DFT results

compound, space group, theory, result
Hf2MnO6Sr, Cmcm, r2SCAN+U, computed VBM–CBM gap 3.9 eV
CuNaO6V2, R3, DFT-r2SCAN, density 4.58 g/cm^3; energy above the convex hull of competing phases 80 meV/atom; cohesive energy E_c 5.27 eV atom⁻¹